First-principles data

We ran HSE06 ΔSCF on r²SCAN+rVV10 geometries on a surface O atom (bonded to H and Si, and to W of the adsorbate; donating an H bond to O; 0.2 Å below the adsorbate-free surface's top heavy atom) beside intact adsorbed WCl5 on α-cristobalite SiO2(101) with 4.9 single silanols per nm² (coverage 0.61 per nm²) (remark: its lab check passed, but had no case like this) and found that its O 1s core ionization energy (relative to the vacuum level of the surface with no adsorbate, calibrated using one experimental peak) is 539.20 eV and its XPS chemical shift of O 1s from the substrate component is 1.25 eV.
When a surface O atom (bonded to 3 Hf, and to Ti of the adsorbate; 1.2 Å below the adsorbate-free surface's top heavy atom) beside intact adsorbed TiF4 on hydroxylated m-HfO2(-111) with terminal and bridging OH coverages of 2.3 and 2.3 nm⁻² (surface concentration Γ = 0.76 nm⁻²) is calculated with HSE06 ΔSCF on r²SCAN+rVV10 geometries (remark: its lab check passed, but had no case like this), the O 1s core ionization energy (relative to the vacuum level of the surface with no adsorbate, calibrated using one experimental peak) is 535.49 eV and the XPS chemical shift of O 1s from the substrate component is 0.30 eV.